{"compound": "CdMgSTe", "space_group": "I-4m2, #119", "system": "under an applied pressure of 2 GPa", "method": "PBEsol+D3(BJ)", "density of electronic states g(E) within roughly 0.2 eV on either side of the Fermi level [states/eV per atom]": 0.115}
{"compound": "TiSnS2Se2", "space_group": "C2/m", "method": "vdW-DF", "calculated energy gap [eV]": 0.00}
{"compound": "ZrMoSe2Te2", "space_group": "P-3m1, #164", "method": "r²SCAN+rVV10", "remark": "doubtful", "density of electronic states g(E) within roughly 0.2 eV on either side of the Fermi level [states/eV per atom]": 0.499}
{"compound": "C10H10Br2N2", "space_group": "P-1, #2", "method": "r²SCAN+D3(BJ)", "effective mass of electrons [m_0]": 2.07}